First-principles data

hexagonal SrAg3AlGa [P63/mmc] was studied in HSE, where its theoretical band gap equals 0.00 eV.
tetragonal Al5P4As [I-4] was studied in GFN1-xTB (tight binding), where its bulk modulus equals 70 GPa.